Calculated properties

Compound  Space group  Case  Method  Remark  Result
hexagonal GeNb3S6  #193  r2SCAN structure  PBEsol + Boltzmann transport with a constant relaxation time  the same calculation in r2SCAN missed its lab check on Hall coefficients for a constant mean free path; so anisotropic that a polycrystal's value can lie far from the mean  ordinary Hall coefficient R_0 at 295 K in a weak field parallel to a (negative for electron-like carriers) 8.13 ×10⁻¹⁰ m³/C; low-field ordinary Hall coefficient R_H at 295 K for B ∥ c 13.1 ×10⁻¹⁰ m³/C; ordinary R_H at 295 K (low-field limit, directional average, negative if electron-like) 9.78 ×10⁻¹⁰ m³/C
cubic Sc3SnB  #221  r2SCAN structure  PBEsol + Boltzmann transport with a constant relaxation time  the same calculation in r2SCAN missed its lab check on Hall coefficients for a constant mean free path; the mean Hall coefficient's sign depends on the scattering that is assumed  ordinary R_H at 295 K (low-field limit, negative if electron-like) -19.8 ×10⁻¹⁰ m³/C
orthorhombic V2IrB2  #58  r2SCAN structure, axes c < a < b  r2SCAN + Boltzmann transport with a constant relaxation time  this method missed its lab check on Hall coefficients for a constant mean free path; a component's sign depends on the scattering that is assumed; so anisotropic that a polycrystal's value can lie far from the mean  ordinary Hall coefficient R_0 at 295 K in a weak field parallel to a (negative for electron-like carriers) -2.29 ×10⁻¹⁰ m³/C; 295 K ordinary Hall coeff. (low field, B along b, − for electrons, + for holes) -0.529 ×10⁻¹⁰ m³/C; low-field ordinary Hall coefficient R_H at 295 K for B ∥ c -0.918 ×10⁻¹⁰ m³/C; ordinary R_H at 295 K (low-field limit, directional average, negative if electron-like) -1.25 ×10⁻¹⁰ m³/C
orthorhombic LuRuB4  #55  r2SCAN structure, axes c < a < b  PBEsol + Boltzmann transport with a constant relaxation time  the same calculation in r2SCAN missed its lab check on Hall coefficients for a constant mean free path  ordinary Hall coefficient R_0 at 295 K in a weak field parallel to a (negative for electron-like carriers) -4.11 ×10⁻¹⁰ m³/C; 295 K ordinary Hall coeff. (low field, B along b, − for electrons, + for holes) -4.53 ×10⁻¹⁰ m³/C; low-field ordinary Hall coefficient R_H at 295 K for B ∥ c -10.7 ×10⁻¹⁰ m³/C; ordinary R_H at 295 K (low-field limit, directional average, negative if electron-like) -6.46 ×10⁻¹⁰ m³/C
hexagonal LaNiP  #194  r2SCAN structure  PBEsol + Boltzmann transport with a constant mean free path  the same calculation in r2SCAN missed its lab check; so anisotropic that a polycrystal's value can lie far from the mean  ordinary Hall coefficient R_0 at 295 K in a weak field parallel to a (negative for electron-like carriers) 1.47 ×10⁻¹⁰ m³/C; low-field ordinary Hall coefficient R_H at 295 K for B ∥ c 0.011 ×10⁻¹⁰ m³/C; ordinary R_H at 295 K (low-field limit, directional average, negative if electron-like) 0.983 ×10⁻¹⁰ m³/C
LaPd2Al2  P4/nmm  r2SCAN structure  r2SCAN + Boltzmann transport with a constant relaxation time  this method missed its lab check on Hall coefficients for a constant mean free path; the mean Hall coefficient's sign depends on the scattering that is assumed; so anisotropic that a polycrystal's value can lie far from the mean  ordinary Hall coefficient R_0 at 295 K in a weak field parallel to a (negative for electron-like carriers) 0.594 ×10⁻¹⁰ m³/C; low-field ordinary Hall coefficient R_H at 295 K for B ∥ c 1.72 ×10⁻¹⁰ m³/C; ordinary R_H at 295 K (low-field limit, directional average, negative if electron-like) 0.970 ×10⁻¹⁰ m³/C
monoclinic YNi2B2  #15  r2SCAN structure, axes b < c < a  PBEsol + Boltzmann transport with a constant mean free path  the same calculation in r2SCAN missed its lab check; so anisotropic that a polycrystal's value can lie far from the mean  ordinary R_H at 295 K (low-field limit, directional average, negative if electron-like) 0.503 ×10⁻¹⁰ m³/C
tetragonal BaPtSi3  #107  r2SCAN structure  HSE06 + Boltzmann transport with a constant mean free path  the same calculation in r2SCAN missed its lab check  ordinary Hall coefficient R_0 at 295 K in a weak field parallel to a (negative for electron-like carriers) 0.914 ×10⁻¹⁰ m³/C; low-field ordinary Hall coefficient R_H at 295 K for B ∥ c 3.25 ×10⁻¹⁰ m³/C; ordinary R_H at 295 K (low-field limit, directional average, negative if electron-like) 1.69 ×10⁻¹⁰ m³/C
LaRhAs  I41md  r2SCAN structure  HSE06 + Boltzmann transport with a constant mean free path  the same calculation in r2SCAN missed its lab check; a component's sign depends on the scattering that is assumed  ordinary Hall coefficient R_0 at 295 K in a weak field parallel to a (negative for electron-like carriers) 4.61 ×10⁻¹⁰ m³/C; low-field ordinary Hall coefficient R_H at 295 K for B ∥ c 0.386 ×10⁻¹⁰ m³/C; ordinary R_H at 295 K (low-field limit, directional average, negative if electron-like) 3.20 ×10⁻¹⁰ m³/C
tetragonal PdGa5  #140  r2SCAN structure  PBEsol + Boltzmann transport with a constant relaxation time  the same calculation in r2SCAN missed its lab check on Hall coefficients for a constant mean free path; so anisotropic that a polycrystal's value can lie far from the mean  ordinary Hall coefficient R_0 at 295 K in a weak field parallel to a (negative for electron-like carriers) 3.54 ×10⁻¹⁰ m³/C; low-field ordinary Hall coefficient R_H at 295 K for B ∥ c 4.23 ×10⁻¹⁰ m³/C; ordinary R_H at 295 K (low-field limit, directional average, negative if electron-like) 3.77 ×10⁻¹⁰ m³/C
hexagonal LaRh3B2  #191  r2SCAN structure  r2SCAN + SOC + Boltzmann transport with a constant mean free path  the same calculation in r2SCAN missed its lab check; so anisotropic that a polycrystal's value can lie far from the mean  ordinary Hall coefficient R_0 at 295 K in a weak field parallel to a (negative for electron-like carriers) 2.26 ×10⁻¹⁰ m³/C; low-field ordinary Hall coefficient R_H at 295 K for B ∥ c 6.62 ×10⁻¹⁰ m³/C; ordinary R_H at 295 K (low-field limit, directional average, negative if electron-like) 3.71 ×10⁻¹⁰ m³/C
LuCu4Al8  I4/mmm  r2SCAN structure  LAK + Boltzmann transport with a constant relaxation time  the same calculation in r2SCAN missed its lab check on Hall coefficients for a constant mean free path; a component's sign depends on the scattering that is assumed  ordinary Hall coefficient R_0 at 295 K in a weak field parallel to a (negative for electron-like carriers) 5.13 ×10⁻¹⁰ m³/C; low-field ordinary Hall coefficient R_H at 295 K for B ∥ c 2.47 ×10⁻¹⁰ m³/C; ordinary R_H at 295 K (low-field limit, directional average, negative if electron-like) 4.24 ×10⁻¹⁰ m³/C
orthorhombic NbRuB  #51  r2SCAN structure, axes b < c < a  HSE06 + Boltzmann transport with a constant relaxation time  the same calculation in r2SCAN missed its lab check on Hall coefficients for a constant mean free path; a component's sign depends on the scattering that is assumed; so anisotropic that a polycrystal's value can lie far from the mean  ordinary Hall coefficient R_0 at 295 K in a weak field parallel to a (negative for electron-like carriers) 0.253 ×10⁻¹⁰ m³/C; 295 K ordinary Hall coeff. (low field, B along b, − for electrons, + for holes) -11.9 ×10⁻¹⁰ m³/C; low-field ordinary Hall coefficient R_H at 295 K for B ∥ c -3.84 ×10⁻¹⁰ m³/C; ordinary R_H at 295 K (low-field limit, directional average, negative if electron-like) -5.16 ×10⁻¹⁰ m³/C
cubic LuRh  #221  r2SCAN structure  HSE06 + Boltzmann transport with a constant relaxation time  the same calculation in r2SCAN missed its lab check on Hall coefficients for a constant mean free path; the mean Hall coefficient's sign depends on the scattering that is assumed  ordinary R_H at 295 K (low-field limit, negative if electron-like) 2.96 ×10⁻¹⁰ m³/C
pyrite-type copper diselenide  -  r2SCAN structure  LAK + Boltzmann transport with a constant mean free path  the same calculation in r2SCAN missed its lab check  ordinary R_H at 295 K (low-field limit, negative if electron-like) 2.09 ×10⁻¹⁰ m³/C
tetragonal Sc2BC2  #139  r2SCAN structure  HSE06 + Boltzmann transport with a constant relaxation time  the same calculation in r2SCAN missed its lab check on Hall coefficients for a constant mean free path; a component's sign depends on the scattering that is assumed  ordinary Hall coefficient R_0 at 295 K in a weak field parallel to a (negative for electron-like carriers) -0.446 ×10⁻¹⁰ m³/C; low-field ordinary Hall coefficient R_H at 295 K for B ∥ c -0.300 ×10⁻¹⁰ m³/C; ordinary R_H at 295 K (low-field limit, directional average, negative if electron-like) -0.397 ×10⁻¹⁰ m³/C
C15 LuRh2  Fd-3m  r2SCAN structure  r2SCAN + SOC + Boltzmann transport with a constant mean free path  the same calculation in r2SCAN missed its lab check  ordinary R_H at 295 K (low-field limit, negative if electron-like) 1.30 ×10⁻¹⁰ m³/C
orthorhombic TaPt3  #59  r2SCAN structure, axes a < c < b  r2SCAN + Boltzmann transport with a constant relaxation time  this method missed its lab check on Hall coefficients for a constant mean free path; so anisotropic that a polycrystal's value can lie far from the mean  ordinary Hall coefficient R_0 at 295 K in a weak field parallel to a (negative for electron-like carriers) 8.10 ×10⁻¹⁰ m³/C; 295 K ordinary Hall coeff. (low field, B along b, − for electrons, + for holes) 3.54 ×10⁻¹⁰ m³/C; low-field ordinary Hall coefficient R_H at 295 K for B ∥ c 2.50 ×10⁻¹⁰ m³/C; ordinary R_H at 295 K (low-field limit, directional average, negative if electron-like) 4.71 ×10⁻¹⁰ m³/C
rhombohedral LuMo6S8  #148  r2SCAN structure  r2SCAN + SOC + Boltzmann transport with a constant relaxation time  the same calculation in r2SCAN missed its lab check on Hall coefficients for a constant mean free path; so anisotropic that a polycrystal's value can lie far from the mean  ordinary Hall coefficient R_0 at 295 K in a weak field parallel to a (negative for electron-like carriers) 14.1 ×10⁻¹⁰ m³/C; low-field ordinary Hall coefficient R_H at 295 K for B ∥ c 39.4 ×10⁻¹⁰ m³/C; ordinary R_H at 295 K (low-field limit, directional average, negative if electron-like) 22.5 ×10⁻¹⁰ m³/C
orthorhombic LuAlSi  #63  r2SCAN structure, axes a < c < b  PBEsol + Boltzmann transport with a constant mean free path  the same calculation in r2SCAN missed its lab check; the mean Hall coefficient's sign depends on the scattering that is assumed; so anisotropic that a polycrystal's value can lie far from the mean  ordinary Hall coefficient R_0 at 295 K in a weak field parallel to a (negative for electron-like carriers) -0.487 ×10⁻¹⁰ m³/C; 295 K ordinary Hall coeff. (low field, B along b, − for electrons, + for holes) -0.347 ×10⁻¹⁰ m³/C; low-field ordinary Hall coefficient R_H at 295 K for B ∥ c 5.32 ×10⁻¹⁰ m³/C; ordinary R_H at 295 K (low-field limit, directional average, negative if electron-like) 1.50 ×10⁻¹⁰ m³/C
α-platinum dibismuthide  -  r2SCAN structure, axes a < b < c  r2SCAN + Boltzmann transport with a constant relaxation time  this method missed its lab check on Hall coefficients for a constant mean free path; without dispersion, so weakly bound layers or chains may lie too far apart  ordinary Hall coefficient R_0 at 295 K in a weak field parallel to a (negative for electron-like carriers) -10.5 ×10⁻¹⁰ m³/C; 295 K ordinary Hall coeff. (low field, B along b, − for electrons, + for holes) -18.9 ×10⁻¹⁰ m³/C; low-field ordinary Hall coefficient R_H at 295 K for B ∥ c -10.3 ×10⁻¹⁰ m³/C; ordinary R_H at 295 K (low-field limit, directional average, negative if electron-like) -13.2 ×10⁻¹⁰ m³/C
CaGe2  P63mc  r2SCAN structure  r2SCAN + SOC + Boltzmann transport with a constant relaxation time  the same calculation in r2SCAN missed its lab check on Hall coefficients for a constant mean free path; the mean Hall coefficient's sign depends on the scattering that is assumed  ordinary Hall coefficient R_0 at 295 K in a weak field parallel to a (negative for electron-like carriers) 50.7 ×10⁻¹⁰ m³/C; low-field ordinary Hall coefficient R_H at 295 K for B ∥ c 5.82 ×10⁻¹⁰ m³/C; ordinary R_H at 295 K (low-field limit, directional average, negative if electron-like) 35.7 ×10⁻¹⁰ m³/C
cubic zirconium monophosphide  #225  -  RPBE + Boltzmann transport with electron-phonon scattering  the same calculation in r2SCAN missed its lab check on Hall coefficients for a constant mean free path  ordinary R_H at 295 K (low-field limit, negative if electron-like) -3.44 ×10⁻¹⁰ m³/C; Hall mobility limited by electron-phonon scattering at T = 295 K 12 cm² V⁻¹ s⁻¹
monoclinic Ca5Pt2  #15  r2SCAN structure, axes b < c < a  LAK + Boltzmann transport with a constant mean free path  the same calculation in r2SCAN missed its lab check  ordinary R_H at 295 K (low-field limit, directional average, negative if electron-like) -3.67 ×10⁻¹⁰ m³/C